crystal	symmetry	case	functional	remark	result
gas-phase reaction Si(NEt2)(OMe)3 → Si(OMe)3 + NEt2	-	-	CCSD(T)//PBE0-D3(BJ)	not checked against measurements	bond dissociation enthalpy (BDE) at 298 K 430.2 kJ/mol
hydroxylated (-111) surface of monoclinic HfO2 with 2.3 terminal and 2.3 bridging OH groups per nm²	-	surface Hf atom (bonded to 5 O, and to O of the adsorbate; 1.6 Å below the adsorbate-free surface's top heavy atom) beside intact adsorbed CF3COOH, areal coverage of 0.76 per square nanometer	r2SCAN ΔSCF on r2SCAN+rVV10 geometries	its lab check passed, but had no case like this; its calibration, in a metal, may not carry over; at best metastable, as a reacted form is lower; a bond of the surface opens; less sure for a transition metal in a compound	Hf 4f7/2 core-electron binding energy (CEBE) from the adsorbate-free substrate's vacuum level on a scale anchored to one measured line 21.28 eV
NiSi	Pnma	stoichiometric crystal	r2SCAN + transition-state theory with r2SCAN vibrations	this method missed its lab check on diffusion in compounds; a lower path may exist	diffusion activation energy Q of Si along [010] for net transport, not tracer diffusion, at 300 °C 2.37 eV; log10 of the mass-transport (non-tracer) diffusion coefficient of Si along the b axis in cm²/s at 100 °C -34.4; log10 of the mass-transport (non-tracer) diffusion coefficient of Si along the b axis in cm²/s at 300 °C -23.2; log10 of the mass-transport (non-tracer) diffusion coefficient of Si along the b axis in cm²/s at 400 °C -20.1; D0 of Si for net transport (not tracer), ∥ b 0.005 cm²/s; activation volume of the non-tracer, net-transport diffusivity of Si in the [010] direction 0.93 atomic volumes
rock salt GaN with Sb on 4.17% of the cation sites	-	stress-free, one quasi-random Ga46Sb2N48 cell	r2SCAN+rVV10	an electronic state is unsure	mean Bader charge on Ga atoms 1.73 e; mean Bader charge on Sb atoms 1.98 e; mean Bader charge on N atoms -1.74 e
an isolated pair of neutral F and Ta atoms	-	lowest electronic state found, relative to the separate atoms	scalar-relativistic r2SCAN	not checked against measurements	interatomic potential at 0.2 Å 10263.5 eV; interatomic potential at 0.25 Å 6285.5 eV; interatomic potential at 0.3 Å 4063.4 eV; interatomic potential at 0.35 Å 2696.9 eV; interatomic potential at 0.4 Å 1850.8 eV; interatomic potential at 0.45 Å 1311.6 eV
α-quartz SiO2	-	Ge–C complex (Ge_Si–C_O), charge 0, spin 1, about C1 symmetry, nucleus: Ge with 3 O at 1.73 to 1.74 Å and 1 C at 1.85 Å, part of the defect, 1.85 Å from the atom with the most spin	DD-PBE0 on HSE06 geometries	the isotropic part lacks core polarization	⁷³Ge Fermi contact hyperfine interaction 16.7 MHz; anisotropic ⁷³Ge hyperfine coupling constant b (A∥ = a + 2b) 1.03 MHz
In3AlAs4	P-43m	Zn at an interstitial site (Zn_i), chemically ordered alloy	HSE06 + a hydrogenic model with r2SCAN's band mass	a lower state may be missing; spin-orbit coupling matters here, and is left out; this method missed its lab check	charge-state transition level (2+/+) referenced to the VBM 1.01 eV; charge-state transition level (2+/+) under the CBM 0.02 eV; charge-state transition level (+/0) referenced to the VBM 1.04 eV; charge-state transition level (+/0) under the CBM 0.00 eV
4H-SiC	-	Nb atom occupying a C lattice site (Nb_C), 4H, C(k) site, charge state +2, 1 unpaired electron, off-center Nb, free-carrier scattering neglected, defect concentration 1×10²⁰ cm⁻³, directionally averaged	PBEsol (partly with r2SCAN force constants) + T-matrix and Boltzmann transport	the same calculation in r2SCAN missed its lab check on dopants that give free carriers; the defect's scattering is probably a little low; leaves out scattering by the defect's spin or reorientation; from a small supercell, whose images affect the defect strongly	phononic thermal conductivity kph at 200 K 199 W m-1 K-1; phononic thermal conductivity kph at 400 K 93.7 W m-1 K-1; phononic thermal conductivity kph at 600 K 66.7 W m-1 K-1
F–Si(100)(2×1) with one Si–F bond per dimer atom	-	Co atom (in C7H5CoO2; bonded to 7 C) of reacted CoCp(CO)2 (inserted into a surface Si-Si bond), areal coverage of 0.85 per square nanometer	PBEsol ΔSCF on r2SCAN+rVV10 geometries	not checked against measurements; other products may be lower; less sure for a transition metal in a compound	core-level Co 2p3/2 binding-energy shift (relative to Co bonded to 7 C in gaseous CoCp(CO)2) -0.63 eV
ZnInGaO4	R3m	Ti atom occupying a Zn lattice site (Ti_Zn), ordered structure, +2 charge state	PBEsol	its small supercell probably lowers the symmetry	nearest-neighbor Ti–O distance (3 O atoms) 1.86 Å; Ti–O bond-stretching force constant (3 nearest O neighbours) 13.2 eV/Å²; 4th shortest Ti–O interatomic distance 1.87 Å; bond-stretching force constant k between Ti and its 4th closest O atom 11.2 eV/Å²; 5th shortest Ti–O interatomic distance 2.31 Å; bond-stretching force constant k between Ti and its 5th closest O atom -0.9 eV/Å²
neutral Ne atom interacting with a neutral Na atom in vacuum	-	lowest electronic state identified	scalar-relativistic r2SCAN	-	energy of the highest occupied orbital at an internuclear distance of 0.35 Å -5.64 eV; energy of the highest occupied orbital at an internuclear distance of 0.4 Å -5.10 eV; energy of the highest occupied orbital at an internuclear distance of 0.45 Å -4.73 eV; energy of the highest occupied orbital at an internuclear distance of 0.5 Å -4.46 eV; energy of the highest occupied orbital at an internuclear distance of 0.6 Å -3.73 eV; energy of the highest occupied orbital at an internuclear distance of 0.7 Å -3.36 eV
homogeneous gas reaction GeH4 + H → GeH3 + H2 (abstraction by H)	-	-	CCSD(T)//ωB97X-D3(BJ)	-	ΔH_rxn at 298 K -74.5 kJ/mol